First-principles data

Compound	Case	Functional	Remark	Oxygen-17 quadrupolar coupling C_Q [MHz]	Quadrupolar asymmetry
melt-quenched amorphous InGaZnO4 (quench rate 270 K/ps)	O atom (bonded to 1 In, 1 Ga and 2 Zn at 1.84 to 2.20 Å), pristine, quenched model 2	DFT (r2SCAN)	such values missed their lab check; a learned potential made the glass	-3.02	0.69